DFT results

## the gas-phase abstraction NbF5 + H → NbF4 + HF
ωB97X-D3(BJ) results
Hirshfeld charge on the Nb in the first product: 1.03 e
H-F distance (new bond in the second product): 0.93 Å
H-F Mayer bond order (new bond in the second product): 0.97

## abstraction reaction Nb(CH₃O)₅ + H → Nb(CH₃O)₄(HCHO) + H₂ in the gas phase
ωB97X-D3(BJ) results
Hirshfeld charge on the Nb in the first product: 1.00 e
H-H distance (new bond in the second product): 0.76 Å
H-H Mayer bond order (new bond in the second product): 1.00